Calculated properties

Within r2SCAN, double perovskite Ca$_{2}$FeReO$_{6}$ is found to have a N(E$_{F}$) with SOC of 0.35 per eV per atom.